{"compound": "orthorhombic PaTaN3", "space_group": "Cmcm, No. 63", "method": "DFT (r2SCAN)", "formation energy [eV per atom]": -1.6}
{"compound": "Ta3Co2Si3", "space_group": "Cmcm", "method": "DFT (PBE)", "magnetic moment [μB per atom]": 0.0}
{"compound": "hexagonal Li2CuP", "space_group": "P6_3/mmc, No. 194", "method": "HSEsol", "density [g/cm³]": 3.41, "energy above competing phases [meV/atom]": -82}
{"compound": "AlMoO3", "space_group": "R-3", "method": "DFT (r2SCAN)", "magnetic moment [μB per atom]": 0.0}
{"compound": "fluorite NpO2", "method": "r2SCAN, from the elastic constants", "longitudinal sound speed of a polycrystal [km/s]": 5.23, "shear sound speed of a polycrystal [km/s]": 2.50, "Debye temperature from the elastic constants [K]": 341}
{"compound": "rhombohedral K2HgPdF6", "space_group": "R-3, No. 148", "method": "DFT (r2SCAN)", "density [g/cm³]": 5.07, "cohesive energy [eV/atom]": 3.28}
{"compound": "V(BF4)F", "space_group": "C2/c", "method": "r2SCAN+U", "magnetic moment [μB per atom]": 0.0}
{"compound": "monoclinic Sr3CoO4", "space_group": "C2/c, No. 15", "method": "r2SCAN+U", "volume [Å³ per atom]": 16}
{"compound": "double perovskite Nd2NiRuO6", "method": "DFT (r2SCAN)", "volume [Å³ per atom]": 12}
{"compound": "cubic Cs2Sn2Se2S3", "space_group": "P-43m, No. 215", "method": "DFT (r2SCAN)", "formation energy [eV per atom]": -0.9}
{"compound": "monoclinic Cu2Hg2Se2IBr", "space_group": "P2_1, No. 4", "method": "HSE06+D3", "magnetic moment [μB per atom]": 0.0}
{"compound": "tetragonal LiMnS2", "space_group": "I4_1/amd, No. 141", "method": "DFT (r2SCAN)", "magnetic moment [μB per atom]": 0.0}
{"compound": "orthorhombic CrSbS3", "space_group": "Pnma, No. 62", "system": "transition: Curie", "method": "PBE linear response", "Curie-Weiss temperature by linear response [K]": 154}
{"compound": "monoclinic LiAg2SbS3", "space_group": "Cc, No. 9", "method": "r2SCAN+rVV10", "volume [Å³ per atom]": 21}
{"compound": "orthorhombic TiVO4", "space_group": "Pmn2_1, No. 31", "method": "DFT (r2SCAN)", "remark": "the magnetic order is undecided", "largest atomic moment [μB]": 0.79, "magnetisation [T]": 0.19, "lead of parallel spins over the best other order [meV per magnetic atom]": 0.0}
{"compound": "rhombohedral Ta2SiTe2", "space_group": "R3m, No. 160", "method": "DFT (r2SCAN)", "formation energy [eV per atom]": -0.3}
{"compound": "triclinic K2S2O7", "space_group": "P1, No. 1", "method": "DFT (PBEsol)", "calculated least direct gap [eV]": 5.32}
{"compound": "Pd5Pt2Pb", "space_group": "P4/mmm", "method": "DFT (PBE)", "magnetic moment [μB per atom]": 0.0}
{"compound": "cubic Rb3BiCl6", "space_group": "Fm-3m, No. 225", "method": "r2SCAN+rVV10", "formation energy [eV per atom]": -1.8}
{"compound": "tetragonal GdMgTl2", "space_group": "P4/mmm, No. 123", "method": "DFT (r2SCAN)", "density [g/cm³]": 9.68, "energy above competing phases [meV/atom]": -14, "cohesive energy [eV/atom]": 2.80, "states at Fermi level [per eV per atom]": 0.35}
{"compound": "hexagonal Lu2SnTe4", "space_group": "P6_3/mmc, No. 194", "method": "r2SCAN+rVV10", "magnetic moment [μB per atom]": 0.0}
{"compound": "trigonal TaSe2", "space_group": "P-3m1, No. 164", "method": "r2SCAN+D4", "magnetic moment [μB per atom]": 0.3}
{"compound": "orthorhombic CsYCoS3", "space_group": "Cmcm, No. 63", "method": "r2SCAN+rVV10", "formation energy [eV per atom]": -1.6}
{"compound": "monoclinic LaAg2BiTe4", "space_group": "P2/m, No. 10", "method": "r2SCAN+rVV10", "formation energy [eV per atom]": -0.6}